Computed values

GeO7SiY2 (Cm, #8) / TPSS / ΔEf -3.00 eV/atom
MgCdHgTe3 (Imm2) / PBEsol / ΔEf -0.44 eV/atom